## NbMn4In (F-43m)
DFT (r2SCAN) results
mean density of states in a window of roughly ±0.4 eV centred on E_F: 0.590 states/eV per atom
near-E_F spin polarization: -14.62 %
highest spin magnetic moment among all atomic sites: 3.848 μB

## HfTaW2Si2 (Fmm2), substitutional Ti impurity at the W site, doped with 8.33% titanium
DFT (PBEsol) results
mean density of states in a window of roughly ±0.4 eV centred on E_F: 0.659 states/eV per atom

## Mg3Pd2Au4Zn3 (Imm2)
OFR2 results
mean density of states in a window of roughly ±0.4 eV centred on E_F: 0.291 states/eV per atom

## Sc3Ru2In3 (P31m), neutral In-on-Sc antisite, 24-atom cell
hybrid DFT (HSE06) results
mean density of states in a window of roughly ±0.4 eV centred on E_F: 0.505 states/eV per atom

## La5Co2Te (Fmmm), substitutional Al impurity at the Co site, substituted fraction x = 1/8
DFT (PBEsol) results
mean density of states in a window of roughly ±0.4 eV centred on E_F: 1.067 states/eV per atom

## VHf2TaC4 (R-3m)
HISS results
mean density of states in a window of roughly ±0.4 eV centred on E_F: 0.241 states/eV per atom

## In9SnBi2 (P4/mmm), neutral In on the Bi site, 24 atoms per supercell
AM05 results
remark: doubtful: the cells may differ in a second way, such as a distortion that only some of them made, so their differences needn't come from the stated change
mean density of states in a window of roughly ±0.4 eV centred on E_F: 0.466 states/eV per atom

## Pt5PdGe2Si (Cm)
DFT (r2SCAN) results
mean density of states in a window of roughly ±0.4 eV centred on E_F: 0.203 states/eV per atom

## Ti2Ru (P4/mmm)
DFT (PBEsol) results
mean density of states in a window of roughly ±0.4 eV centred on E_F: 0.826 states/eV per atom

## MgYSc2O (P4/mmm), neutral interstitial Sc, 30 atoms per supercell
hybrid DFT (HSE06) results
mean density of states in a window of roughly ±0.4 eV centred on E_F: 0.583 states/eV per atom

## ScRhGe (Pnma), substitutional Hf impurity at the Sc site, substituted fraction x = 1/8
DFT (PBEsol) results
mean density of states in a window of roughly ±0.4 eV centred on E_F: 0.498 states/eV per atom

## Pt8CuAg (P4/m)
DFT (r2SCAN) results
mean density of states in a window of roughly ±0.4 eV centred on E_F: 1.054 states/eV per atom
shear modulus (VRH average): 57.93 GPa
VRH-averaged elastic modulus E: 160.7 GPa
excess enthalpy over a mechanical mixture of I4/m Pt4Cu and I4/m Pt4Ag: 0.041 meV/atom
ν (Hill average): 0.387
polycrystalline longitudinal sound velocity: 4.066 km s⁻¹